DFT results

an isolated pair of neutral Ne and Ag atoms, lowest electronic state found, head-on collision, by centre-of-mass energy by scalar-relativistic PBE0 (remark: not checked against measurements) → closest-approach distance at 1 eV 2.042 Å, closest-approach distance at 3 eV 1.752 Å, closest-approach distance at 10 eV 1.464 Å, closest-approach distance at 30 eV 1.217 Å, closest-approach distance at 100 eV 0.944 Å, closest-approach distance at 300 eV 0.705 Å
neutral Cr atom interacting with a neutral Y atom in vacuum, energies in the center-of-mass system, collision at zero impact parameter, lowest state found by scalar-relativistic LDA (remark: not checked against measurements) → closest-approach distance at 1 eV 1.651 Å, closest-approach distance at 3 eV 1.577 Å, closest-approach distance at 10 eV 1.431 Å, closest-approach distance at 30 eV 1.246 Å, closest-approach distance at 100 eV 1.013 Å, closest-approach distance at 300 eV 0.800 Å